First-principles data

Q: What does r2SCAN meta-GGA give for BaAl2Si2 (space group P-3m1)?
A: The reflectance (450 nm) is 49 %, the reflectance (550 nm) is 41 %, the reflectance (633 nm) is 39 % and the reflectance (650 nm) is 39 %.

Task: estimate the r2SCAN meta-GGA result for La2Rh4GaSn3 (space group P-4m2).
Answer: reflectance (450 nm) 49 %, reflectance (550 nm) 50 %, reflectance (633 nm) 48 % and reflectance (650 nm) 48 %